First-principles data

crystal; case; method; remark; result
LuFeO3 orthoferrite; (121) face; PET-MAD, on structures that it relaxed and DFT didn't; on (121), with the saddle 0.12 eV below the gas; H2 dissociation barrier starting from the gas-phase molecule, with energies and relaxed structures from a machine-learned interatomic potential 0.00 eV
post-perovskite CaIrO3; (010) face; PET-MAD, on structures that it relaxed and DFT didn't; on (010), next to Ca and O; "H2 dissociation barrier starting from the gas-phase molecule, with energies and relaxed structures from a machine-learned interatomic potential 0.19 eV; dissociation barrier of adsorbed H2 (MLIP, on MLIP-relaxed structures) 0.31 eV; MLIP transition-state energy for H2 dissociation on MLIP-relaxed structures 0.19 eV; MLIP energy of adjacent coadsorbed H2 fragments (MLIP-relaxed structures) -0.60 eV"